DFT results

a free-standing (001) film of 6 cation layers cut from polar orthorhombic (Pca21) ZrO2, polar axis c, with 2 × (OH⁻ added on the positive face and H⁺ added on the negative face) per 27 Å² cell, faces named by its polarization as cut | r2SCAN on r2SCAN+rVV10 geometries (remark: not checked against measurements; the film left that phase as it relaxed, and what it became depends on the search; rough, as the bare film leaves this phase) | reaction energy relative to the bare film per pair of charges added to the surfaces, with uptake of H₂O (negative if favorable): -2.214 eV
N_O defect in a-In-Ga-Zn-O with a cation ratio of In:Ga:Zn = 4:2:3, at an O site originally bonded to Ga at 1.80 Å, Zn at 1.89 Å, In at 2.14 Å, Fermi level at the conduction band minimum, against ½N2 and ½O2 | HSE06 (remark: a learned potential made the glass; not checked against measurements, and a related check on crystals missed; a single hole may be bound too weakly; one site in one model) | formation energy in charge state 0: 4.89 eV
aqueous cleavage of the Si-Si bond of SiH(OH)-SiH2 in the ring SiH(OH)(SiH2)4 (a cluster model of amorphous silicon) by HF2⁻, 3 further explicit waters, etchant at 1 mol/L, associative path | r2SCAN-D4/SMD//B3LYP-D4 (remark: this method missed its lab check) | Gibbs free energy of the product complex relative to the separated reactants at 25 °C: -101.4 kJ/mol
aqueous conversion of [Ti(OH)₄(H₂O)₂] and C₄H₆O₅ into [Ti(C₄H₃O₅)(OH)(H₂O)₂] with elimination of 3 H₂O, ligand, in any protonation state: L-malate | PBE0-D3(BJ)/SMD//B3LYP-D4 with no outer waters (remark: not checked against measurements, and ωB97M-V/SMD's mean absolute error on binding constants is 8.1 log units) | base-10 logarithm of the equilibrium constant at 25 °C: 11.8
a-InGaZnO₄ obtained at a quenching rate of 270 K ps⁻¹, Ga atom (bonded to 4 O; 3.73 Å from the defect) at an O vacancy holding two H (charge +2; as one H on metal and a hydroxyl; the missing O was bonded to 2 In and 2 Ga; nearest metals Ga at 1.8 Å, In at 2.0 Å, Ga at 2.4 Å, In at 2.6 Å and In at 3.7 Å) | LAK on r2SCAN geometries (remark: such values missed their lab check; a learned potential made the glass) | ⁷¹Ga quadrupolar coupling constant C_Q: 17.7 MHz
wurtzite AlN co-doped with Mg on 2.08% of cation sites and O on 2.08% of anion sites, stress-free, one quasi-random Al47MgN47O cell, uniform polarization reversal through the layered hexagonal structure | r2SCAN | half the switched polarization along c: 133.1 μC/cm²
amorphous indium gallium zinc oxide with an atomic ratio of In:Ga:Zn = 1:3:6, O atom (bonded to 2 Ga and 1 Zn; 3.16 Å from the defect) at an O vacancy (charge +2; the missing O was bonded to 1 In, 1 Ga and 1 Zn; nearest metals Ga at 2.3 Å, Zn at 2.4 Å, In at 2.5 Å, Ga at 2.7 Å and Zn at 3.2 Å) | r2SCAN (remark: not checked against measurements; a learned potential made the glass; without the cell's charged background, about 0.2 eV higher per unit of positive charge; with the core hole its sign may differ) | O 1s XPS binding energy shift (initial-state approximation) referenced to the mean of all O sites in the defect-free film: 0.05 eV | initial-state contribution to the O 1s binding energy shift, referenced to the same atom with no defect present: -0.02 eV
the gas-phase dissociative ionization e⁻ + FCN → CF + N⁺ + 2 e⁻, parent molecule: cyanogen fluoride | ωB97M-V//ωB97X-D3(BJ) | Eth (thermochemical, 0 K): 21.76 eV
clean TiN(100) surface, tetrakis(dimethylamido)hafnium adsorbed on a full inhibitor layer of trimethoxy(propyl)silane (bound by Si(nPr)(OMe)3 → SiC5H13O2* + CH3O*; 1.7 per nm²), less one molecule per cell,, 1.78 nm² cell | transition-state theory on optB88-vdW//r2SCAN+rVV10 (remark: not checked against measurements; its electronic state is in doubt; with estimated vibrations) | activation energy for molecular desorption from the Arrhenius equation at 250 °C: 1.17 eV | log10[k_des,mol (s⁻¹)] at 150 °C: 5.2 | log10[k_des,mol (s⁻¹)] at 250 °C: 7.9 | log10[k_des,mol (s⁻¹)] at 350 °C: 9.7
oxygen vacancy in Pt(111)/a-SiO₂/Pt(111) stack, 1.7 Å from the electrode's outer plane at interface 2, at a site bonded to 2 Pt + 1 Si, 9.9×10¹³ per cm² | HSE06 (remark: one site in one model; includes a wider rearrangement of the stack; another form of the defect shifts it differently; run without spin; only its sign was checked against measurements) | electron barrier shift (positive for an increase in effective work function): -0.20 eV
a free-standing (101) film of 8 cation layers cut from polar orthorhombic (Pca21) HfO2, polar axis c, with 1 × (NH2⁻ added on the positive face and H⁺ added on the negative face) per 36 Å² cell | r2SCAN+rVV10 (remark: not checked against measurements) | average bond length in cation layer 1 from the positive polar surface: 2.077 angstrom | average bond length in cation layer 2 from the positive polar surface: 2.153 angstrom | average bond length in cation layer 3 from the positive polar surface: 2.137 angstrom | average bond length in cation layer 4 from the positive polar surface: 2.132 angstrom | average bond length in cation layer 5 from the positive polar surface: 2.132 angstrom | average bond length in cation layer 6 from the positive polar surface: 2.130 angstrom
amorphous Al₂O₃ capacitor with TaN(001) electrodes and 4.8 excess O atoms per nm², N atom (bonded to 1 Al at 1.99 Å and 5 Ta at 2.19 to 2.28 Å; in the electrode's outer plane) in a stack | r2SCAN (remark: one small model of the interface; the stack has a lower, rebuilt form) | nitrogen net charge from Bader partitioning of the ground-state density: -1.91 e
AlH2 adsorbed on Ru(0001) | rev-vdW-DF2 (remark: this method missed its lab check) | energy of formation from Al(s) and H₂(g): -1.73 eV
a 4-atom W cluster on α-cristobalite SiO2(101) with 4.9 Si-CH3 per nm², unreacted with the surface | r2SCAN+rVV10 (remark: this method missed its lab check; a lower flat form between the capping groups may have been missed; the flat form isn't level) | energy of the heaped or upright form less the flat-lying form: -0.76 eV
Si(111) with a full layer of Cl, one on each top Si atom, etch step (*Si)2SiCl2 + F(g) → (*Si)SiCl2F + *Si• (F• breaking the Si-Si back bond; once the site has reacted with 1 Cl2), 1.15 nm² cell | rev-vdW-DF2//r2SCAN+rVV10 (remark: not checked against measurements; an adsorbed atom starts beneath the surface; includes the strain of a crowded layer; other bonds change too) | product energy with respect to the separated reactants: -4.88 eV
Co substituting for Si at the coincidence interface of B20 CoSi(001) with Ti(0001), one antisite atom per 1.15 nm², matched at 6:15 surface cells, rotated by 0°, Ti strained by 3.4% and -0.5% | r2SCAN (remark: not checked against measurements; an idealized interface, with no sites tried inside the Ti; the partner has distorted; a lower structure may exist; the host has moments that may be an artifact; the interface was relaxed in a higher electronic state; the conductor would break within itself first) | free-surface segregation energy from a substitutional site in bulk CoSi (negative if bound) (antisite atom on the Ti fracture surface): 1.02 eV
interstitial O in amorphous In-Ga-Zn oxide (In:Ga:Zn = 5:1:3), at a site where it rests at charge 0 as a peroxide ion, with O bonded to Zn at 2.02 Å, Zn at 2.10 Å, In at 2.23 Å, and O bonded to Zn at 2.00 Å, In at 2.31 Å | r2SCAN (remark: a learned potential made the glass; not checked against measurements, and a related check on crystals missed; a single hole may be bound too weakly; one site in one model) | (0/-) defect level below the bottom of the conduction band: 0.73 eV | (-/2-) defect level below the bottom of the conduction band: 0.70 eV | (0/-) defect level above the top of the valence band: 0.36 eV | (-/2-) defect level above the top of the valence band: 0.39 eV
gaseous tris(tert-butyl)gallium (Ga(tBu)3), Ga atom (bonded to 3 C), isolated molecule | r2SCAN ΔSCF on r2SCAN+rVV10 geometries (remark: its lab check passed, but lacked some of these elements) | Ga 2p3/2 XPS chemical shift vs. Ga bonded to 3 C in gas-phase TMGa: -0.68 eV | initial-state part of the Ga 2p3/2 shift (relative to Ga bonded to 3 C in gaseous GaMe3): -0.02 eV | final-state (screening) part of the Ga 2p3/2 shift (relative to Ga bonded to 3 C in gaseous GaMe3): -0.66 eV
C₂H₄* → CH₂CH* + H* on Rh(111) precovered with 4.0 CH/nm², 1.01 nm² cell | optB88-vdW//rev-vdW-DF2 (remark: the same calculation in rev-vdW-DF2 missed its lab check on clean surfaces' barriers) | forward barrier Ea,fwd, referenced to the adsorbed reactant: 0.44 eV | reverse activation barrier from the separately adsorbed products: 0.43 eV | TS energy shift, covered minus clean surface, gas-referenced: 0.07 eV
P2 adsorbate on Al-terminated γ-TiAl (110) | RPBE//rev-vdW-DF2 (remark: the same calculation in rev-vdW-DF2 missed its lab check) | formation energy with PH₃(g) and H₂(g) as reference states: -2.41 eV
a-In-Zn-O (cation ratio In:Zn = 1:3), Zn atom (bonded to 4 O at 1.94 to 2.02 Å) (the 3rd highest in coupling of 3 such), defect-free, quenched sample 4 | r2SCAN (remark: such values missed their lab check; a learned potential made the glass) | nuclear quadrupole coupling constant C_Q of ⁶⁷Zn: 14.2 MHz | asymmetry parameter η of the electric field gradient tensor: 0.86
amorphous indium gallium zinc oxide with an atomic ratio of In:Ga:Zn = 2:1:3, Zn atom (bonded to 4 O; 3.42 Å from the defect) at interstitial H (charge -1; as H on metal; nearest metals Zn at 1.6 Å, Zn at 1.9 Å, Zn at 2.1 Å, Zn at 2.3 Å and Zn at 3.0 Å) | r2SCAN (remark: such values missed their lab check; a learned potential made the glass; usually not the lowest form at this charge) | nuclear quadrupole coupling constant C_Q of ⁶⁷Zn: -15.4 MHz | asymmetry parameter η of the electric field gradient tensor: 0.80
formation of neutral [Ni(C₅H₇O₂)(OH)(H₂O)₃] and H⁺ from the [Ni(C₅H₇O₂)(H₂O)₄]⁺ cation in water, ligand, in any protonation state: acetylacetonate | PBE0-D3(BJ)/SMD//B3LYP-D4 with 12 explicit outer waters (remark: the same calculation in ωB97M-V/SMD missed its lab check; the method's mean absolute error on like measurements is 2.2 log units) | acid dissociation constant (pKa) at 25 °C: 6.2
amorphous In-Ga-Zn oxide (In:Ga:Zn = 3:1:2), O atom (bonded to 2 In and 1 Ga; 2.82 Å from the defect) at an O vacancy holding two H (charge +2; as one H on metal and a hydroxyl; the missing O was bonded to 4 In; nearest metals In at 2.0 Å, In at 2.2 Å, In at 2.3 Å, In at 2.5 Å and Ga at 3.5 Å) | r2SCAN (remark: such values missed their lab check; a learned potential made the glass; includes a lasting rearrangement of the glass; the sign means little, as η is near 1) | ¹⁷O NMR quadrupolar coupling parameter C_Q: 3.72 MHz | asymmetry parameter η of the electric field gradient tensor: 0.94